Calculated properties

tetragonal CuIn₂Se₄ (I4̄); r²SCAN+rVV10; ε_2^inter(0.5 eV): 15; ε_2^inter(0.75 eV): 8.6; ε_2^inter(1 eV): 2.8; ε_2^inter(1.25 eV): 1.2; ε_2^inter(1.5 eV): 0.76; ε_2^inter(2 eV): 0.84